DFT results

Ru on W's site in WO3 (P21/c) was studied in r²SCAN with HSE06 band edges (remark: less sure for a partly filled d or f shell; the host's gap is unsure), where its transition level above valence band (0/-1) equals 1.56 eV, its transition level below conduction band (0/-1) equals 1.54 eV, its transition level above valence band (-1/-2) equals 2.16 eV and its transition level below conduction band (-1/-2) equals 0.95 eV.